Calculated properties

- ordered GeSe₀.₇₅S₀.₂₅ [#2], Auᵢ, ordered phase of the alloy: HSE06 + a hydrogenic model with r2SCAN's band mass (remark: a lower state may be missing; spin-orbit coupling matters here, and is left out; less sure for a partly filled d or f shell; this method missed its lab check) donor level (1+/0) above E_v 1.45 eV, donor level (1+/0) below E_c 0.01 eV
- orthorhombic Sb₂S₃, Auᵢ: HSE06 (remark: a lower state may be missing; spin-orbit coupling matters here, and is left out; less sure for a partly filled d or f shell; a charge may not be stable; this method missed its lab check) transition level (3+/1+) above E_v 0.20 eV, transition level (3+/1+) below E_c 1.63 eV
- diamond (C), Mg_C–N_C pair, global-minimum configuration found for each charge state: DD-r2SCAN acceptor level (0/1-) above E_v 2.28 eV, rate of change with pressure of E_T − E_V for the (0/-1) level 1 meV/GPa, rate of change with pressure of E_C − E_T for the (0/-1) level 4 meV/GPa
- o-HfO₂ [#29], Y_Hf–Hᵢ pair, global-minimum configuration found for each charge state: r2SCAN (remark: not checked against measurements) transition level (0/2-) above E_v 3.24 eV, rate of change with pressure of E_T − E_V for the (0/-2) level 6 meV/GPa, rate of change with pressure of E_C − E_T for the (0/-2) level 5 meV/GPa
- orthorhombic YF3 [Pnma], interstitial P: r2SCAN with HSE06 band edges (remark: a lower state may be missing; the carriers may be the host's own; a charge may not be stable; the host's gap may be too narrow) transition level (3-/4-) above E_v 9.71 eV, transition level (3-/4-) below E_c 0.55 eV
- ordered AlSb₀.₁₂₅As₀.₈₇₅ [#216], Na_Al, ordered-alloy host, Wyckoff position 16e, coordinated by 4 As atoms (mean bond length 2.48 Å): DD-RSH-CAM double acceptor level (1-/2-) above E_v 0.77 eV, double acceptor level (1-/2-) below E_c 1.01 eV
- rutile GeO₂, Ir_Ge, global-minimum configuration found for each charge state: DD-r2SCAN (remark: not checked against measurements) donor level (1+/0) above E_v 1.96 eV, rate of change with pressure of E_T − E_V for the (+1/0) level 2 meV/GPa, rate of change with pressure of E_C − E_T for the (+1/0) level 50 meV/GPa
- OH on Se's site in free-standing monolayer SnSe (puckered): r2SCAN+rVV10 with spin–orbit coupling (remark: such values missed their lab check) transition level (1+/1-) above E_v 0.86 eV, transition level (1+/1-) below E_c 0.44 eV, vacuum-aligned ε(+1/-1) -3.79 eV
- GaN, B_Ga–Ca_Ga pair, spin state with total moment 1 μB for defect charge 0 and 0 μB for defect charge -1: DD-r2SCAN acceptor level (0/1-) above E_v 1.37 eV, acceptor level (0/1-) below E_c 2.33 eV
- InP, Sn_In–V_P pair, global-minimum configuration found for each charge state: HSE06 transition level (2+/0) above E_v 0.79 eV, rate of change with pressure of E_T − E_V for the (+2/0) level -65 meV/GPa, rate of change with pressure of E_C − E_T for the (+2/0) level 154 meV/GPa
- α-Ga₂O₃, Arᵢ: r2SCAN with HSE06 band edges (remark: the carriers may be the host's own; a lower state may be missing; the guest may have taken a host atom's site; an unsure finite-size correction; the host's gap may be too narrow; the carriers probably lie mostly on the host's atoms) transition level (4+/3+) above E_v 0.88 eV, transition level (4+/3+) below E_c 3.76 eV
- Mn_ad on free-standing ML 2H-WSe₂: HSE06 (remark: such values missed their lab check) donor level (1+/0) above E_v 1.18 eV, donor level (1+/0) below E_c 0.89 eV, vacuum-aligned ε(+1/0) -4.29 eV
- rhombohedral Bi₂Se₃, Siᵢ: r2SCAN+rVV10 with HSE06 band edges + a hydrogenic model with r2SCAN's band mass (remark: a lower state may be missing; spin-orbit coupling matters here, and is left out; this method missed its lab check) double donor level (2+/1+) above E_v 0.80 eV, double donor level (2+/1+) below E_c 0.00 eV, donor level (1+/0) above E_v 0.81 eV, donor level (1+/0) below E_c 0.00 eV
- low quartz (SiO₂), V_Si–Hᵢ pair, spin state with total moment 2 μB for defect charge +1 and 1 μB for defect charge 0: DD-r2SCAN donor level (1+/0) above E_v 4.04 eV, donor level (1+/0) below E_c 6.54 eV
- BiSbTe₃ [#10], Fᵢ, ordered phase of the alloy: DD-RSH-CAM (remark: an unsure finite-size correction; a lower state may be missing; spin-orbit coupling matters here, and is left out; a charge may not be stable; this method missed its lab check) transition level (1+/1-) above E_v 0.01 eV, transition level (1+/1-) below E_c 0.46 eV
- PbZrO3 [Pbam], Ge on Pb's site, on the 4g site with 4 O neighbours at a mean 2.50 Å: r2SCAN with HSE06 band edges (remark: the host's gap is unsure) transition level (2+/0) above E_v 1.63 eV, transition level (2+/0) below E_c 2.22 eV